Computed values

## (100)-oriented orthorhombic beryllium cadmium selenide BeCdSe2 surface (Pmn21), 7.8-Å-thick slab
DFT (PBEsol) results
calculated minimum vertical band gap: 2.187 eV

## monoclinic ScSbSe2Te (Cm), nanosheet, layer count 1
rVV10 results
calculated minimum vertical band gap: 1.021 eV

## (010)-oriented orthorhombic LiCNS surface (Pnma), 7.3-Å-thick slab
N12-SX results
remark: doubtful: the cells may differ in a second way, such as a distortion that only some of them made, so their differences needn't come from the stated change
calculated minimum vertical band gap: 5.539 eV

## In2Ga2BAs5 (Cm), (010) surface, 5.9 Å film
HSEsol results
calculated minimum vertical band gap: 0.970 eV

## tetragonal magnesium selenate (I-4)
N12-SX results
calculated minimum vertical band gap: 6.288 eV

## monoclinic GeSiO4 (P21/c)
SCAN results
calculated minimum vertical band gap: 3.802 eV

## Ba2SeH2 (P-3m1), (10-11) surface, 10.4 Å film
DFT (PBEsol) results
calculated minimum vertical band gap: 2.119 eV

## (110)-oriented orthorhombic Cd2HgSSe2 surface (Cmc21), 12.8-Å-thick slab
hybrid DFT (HSE06) results
calculated minimum vertical band gap: 1.882 eV

## Sn2Se3 (Pnma), (010) surface, 8.0 Å film
hybrid DFT (HSE06) results
remark: doubtful: the cells may differ in a second way, such as a distortion that only some of them made, so their differences needn't come from the stated change
calculated minimum vertical band gap: 2.449 eV

## orthorhombic dicopper tin trisulfide (Imm2)
hybrid DFT (HSE06) results
remark: doubtful
calculated minimum vertical band gap: 0.483 eV

## (10-10)-oriented hexagonal tin germanide SnGe surface (P63mc), hydrogen-terminated film, 3.7 Å thick
HSE12s results
calculated minimum vertical band gap: 1.856 eV

## (110)-oriented monoclinic francium cadmium iodide FrCdI3 surface (C2/m), 17.4-Å-thick slab
hybrid DFT (HSE06) results
calculated minimum vertical band gap: 3.918 eV